When the (11-20) surface of Pb3SnS3Se [R3m] (6.3 Å film) is calculated with PBEsol (remark: doubtful: the cell's symmetry or starting geometry may have kept it from a lower structure), the electron affinity (EA) is 3.93 eV.
When the Ba₂AgAuAs₂ (112̄0) surface [P6̄m2] (6.8-Å-thick slab) is calculated with HSE06, the electron affinity (EA) is 3.37 eV.
When Ti incorporated on the Hf sublattice (3-fold site) in Hf₄SeS [P6̄m2] (1-in-16 replacement) is calculated with HSEsol, the N(E) within ~0.4 eV of EF is 0.371 states/eV per atom.
We ran MACE-MPA-0 (machine-learned potential) on Zr₂Ni₂Sb [P4/mbm] (remark: without LO-TO splitting) and found that its ω_max(Γ) is 241 cm^-1.
We ran LDA on ScZrPd₆ [P4/mmm] (remark: doubtful) and found that its N(E) within ~0.4 eV of EF is 0.374 states/eV per atom.
We ran r2SCAN on Rb₂CdGe [Cmcm] and found that its lattice parameter along the a axis is 11.02 Å, its unit-cell edge length b is 8.359 Å and its c lattice constant is 6.491 Å.
We ran HSE06 on Ba2SeH2 [P-3m1] and found that its me* is 0.64 m_0.
When the RbAgInCl₆ (100) surface [C2] (10.4-Å-thick slab) is calculated with PBEsol, the surface energy per unit area is 0.12 J/m^2.